Calculated properties

Formula & Symmetry & Case & Method & Remark & Result & observed \\
\hline
Fe$_3$Ni$_7$ & C2/m, monoclinic & - & MEAM (force field) & - & shear modulus (Hill average) 88.21 GPa; Young's modulus (Hill average) 227.8 GPa; Poisson's ratio (Hill average) 0.291; longitudinal speed of sound in a polycrystal 5.930 km/s; transverse speed of sound in a polycrystal 3.220 km/s; elastic Debye temperature 476.8 K & - \\
ordered Si$_{0.5}$Sn$_{0.5}$ & P3m1, trigonal & - & PBEsol & - & volume 26.9 Å³/atom & - \\
SrYMg4Pt2 & Amm2 & - & WC & - & density of states within about 0.2 eV of the Fermi level 0.587 states/eV per atom & - \\
ordered Ta$_{0.5}$Nb$_{0.5}$C & P$\bar{6}$m2, hexagonal & - & HSE06 & - & volume 11.0 Å³/atom & - \\
Ba2BiTaO6 & C2/m & +1.5% uniaxial strain along [001], other dimensions held & G0W0+BSE & - & median energy of the optical transitions 6.395 eV & - \\
Mo$_{12}$Co$_3$Ir & Fm$\bar{3}$, cubic & - & SevenNet-0 (machine-learned potential) & - & energy of formation -0.07 eV/atom & - \\
Mg$_3$Y$_3$PtCuAl & P$\bar{6}$, hexagonal & - & MACE-MPA-0 (machine-learned potential) & without LO-TO splitting & top optical phonon 247 cm-1 & - \\
C$_{28}$H$_{10}$F$_8$Te$_4$ & P2$_1$/c, monoclinic & - & r²SCAN+D3(BJ)+SOC & doubtful & hole mass (harmonic mean over directions) 2.264 m_e & - \\
C12F8AuN5O3 & C2, #5 & - & CAM-B3LYP & - & theoretical smallest direct gap 6.153 eV & - \\
In$_3$GaAl$_2$PN$_5$ & Cm, monoclinic & - & PBEsol & - & reflectance at 589 nm 25.19 %; refractive index at 589 nm 2.991; extinction coefficient at 589 nm 0.250; refractive index at 193 nm 2.154; extinction coefficient at 193 nm 1.852 & - \\
K2LiYb3S6 & C2/m & - & HSE12 & doubtful: a missing or small moment may come from starting with too little spin, or none & theoretical band gap 0.00 eV & - \\
CrPt$_6$Bi & P4/mmm, tetragonal & - & MACE-MPA-0 (machine-learned potential) & - & shear modulus (Hill average) 38.22 GPa; Young's modulus (Hill average) 107.5 GPa; elastic constant C11 241.1 GPa; elastic constant C12 165.9 GPa; elastic constant C13 165.1 GPa; elastic constant C33 233.8 GPa & - \\
Cu3N & Pm-3m & - & GW (G0W0@r²SCAN) & - & theoretical smallest direct gap 0.739 eV & Cu3N (Pm-3m): smallest direct gap 1.79 eV (direct Tauc gap, N-rich film sputtered in pure N2 at 3.5 Pa, surface oxidised, transmission) \\
HfTi$_2$W$_2$N$_5$ & R3m, rhombohedral & - & SevenNet-l3i5 (machine-learned potential) & doubtful: it relaxed to a cell whose proportions differ from the given one's by over 8% & lowest optical phonon at the zone centre (negative if imaginary) 40.65 cm⁻¹ & - \\
AlBNP & C2/m, monoclinic & at 5 GPa & HSE06 & - & theoretical band gap 2.09 eV & - \\
Ga$_7$P$_2$Bi$_2$Sb$_3$ & R3m, rhombohedral & - & PBEsol & - & energy of formation -0.07 eV/atom & - \\